DFT results

BN (P-6m2, #187) (under biaxial strain of +2% in the (0001) plane) was studied in rev-vdW-DF2, where its strain normal to the (0001) plane equals -0.038 %.

Within GGA-PBEsol, TaNbN2 (P3m1) (+1% uniaxial strain along [11-20]) is found to have a lattice constant a of 2.953 Å, a lattice constant c of 16.58 Å, a density of 11.94 g/cm³, a mean distance to the nearest neighbour of 2.189 Å, a shortest distance from Ta to its first shell of neighbours of 2.186 Å and a longest distance from Ta to its first shell of neighbours of 2.207 Å.

B6Ni21V2 (Fm-3m, #225) was studied in GGA-PBE, where its largest spin moment on one atom equals 0.000 μB.

Within GGA-PBE, Co2Ga2La3 (Pbcm, #57) is found to have a lattice constant a of 5.776 Å, a lattice constant b of 8.262 Å and a lattice constant c of 13.12 Å.

Within GGA-PBEsol, BRh (P63/mmc, #194) is found to have a density of states within about 0.2 eV of the Fermi level of 0.127 states/eV per atom.

Cd4S3Se (P3m1, #156) was studied in PET-OMAD-S+D3(BJ) (machine-learned potential), where its bulk modulus equals 63 GPa.

Mo2SSe3 (P-3m1) (P-3m1 order with 5% unlike pairs) was studied in PET-OMAD-S+D3(BJ) (machine-learned potential), where its energy relative to the P3m1 order equals 2.702 meV/atom.

Within MACE-MPA-0 (machine-learned potential), BiKO2 (R-3m, #166) (using the RbBiO2 cell parameters) is found to have an elastic constant C44 of 20.40 GPa, a Poisson's ratio (Hill average) of 0.251, a longitudinal speed of sound in a polycrystal of 3.897 km/s, a transverse speed of sound in a polycrystal of 2.248 km/s and an elastic Debye temperature of 277.0 K.